Within r2SCAN, Y₂MnC₄ (P1̄) is found to have a nearest neighbours (C–C) of 1.36 Å, a nearest neighbours (Mn–C) of 1.91 Å and a nearest neighbours (Y–C) of 2.37 Å.
Within r2SCAN+rVV10, NaYCl₄ (P2/c) is found to have a nearest neighbours (Y–Cl) of 2.55 Å and a nearest neighbours (Na–Cl) of 2.72 Å.